Calculated properties

Mg$_{3}$MnN$_{3}$ (#63), point defect O$_{\mathrm{N}}$ (6-fold site), substitution level 1/12 by HSE06 → a 7.761 Å, lattice parameter b 9.683 Å, unit-cell parameter c 4.298 Å, mean distance between the dopant and the closest atom 2.062 Å, relative change in mean atomic volume 0.156 %
TaRu3IrCo3 (P-4m2), neutral Co vacancy (next to 4 Co, 4 Ir and 4 Ru), 32-atom cell, from the pure elements by r2SCAN → ΔE$_{f}$ 1.61 eV
Mg$_{6}$BiSbN (#216) by PBEsol → volume per atom 19.8 A^3/atom
(110)-oriented PbSn$_{2}$S$_{2}$Se surface (#36), d$_{slab}$ = 11.3 Å by LDA (remark: doubtful: the cell's symmetry or starting geometry may have kept it from a lower structure) → E$_{vac}$ − E$_{CBM}$ 3.75 eV